Computed values

crystal & method & result \\
\hline
Si hopping along Si⁰-Si³⁺-O at a Si(111)/SiO2 interface, model A (entry 12: Si-Si 2.39 Å, Si-O-Si 133°) & PET-MAD (a learned potential) & formation energy referenced to the atom in crystalline Si 3.97 eV; energy change ΔE of the diffusion jump -0.276 eV \\
P hopping along Si¹⁺-O-Si²⁺ at a Si(110)/SiO2 interface, model C (across 20: Si-O-Si 139°) & PET-MAD (a learned potential) & formation energy referenced to the atom in crystalline Si 2.40 eV; energy change ΔE of the diffusion jump 0.508 eV \\
Si hopping along Si³⁺-O-Ge(for Si⁴⁺) at a Si(110)/SiO2 interface, model C (across 13: Si-O-Si 136°) at +3.2% strain & PET-MAD (a learned potential) & formation energy referenced to the atom in crystalline Si 2.89 eV; energy change ΔE of the diffusion jump -1.77 eV \\
Ge migrating along Si⁴⁺–O–Si⁴⁺ bridge 31 in a-SiO2 model E (∠Si–O–Si = 133°) & PET-MAD (a learned potential) & formation energy referenced to the atom in crystalline Si 3.98 eV; migration barrier height ΔE_m 0.199 eV \\